According to r2SCAN+D3(BJ)-ATM, RhCu2In [Cmmm] has a volume per atom of 14.1 Å3/atom.